formula, space group, case, theory, remark, density of states within about 0.2 eV of the Fermi level [states/eV per atom], spin polarisation near the Fermi level [%], largest spin moment on one atom [μB]
NiPt4Co3, "I4/mmm, No. 139", -, HISS, "doubtful: the run may have ended in a false, metastable or unconverged electronic or spin state", 0.297, -32.83, 2.502
(001) Ni5Pt6P surface, "Immm, No. 71", 5.7 Å thick film, r2SCAN+rVV10, -, 0.978, -57.54, 1.149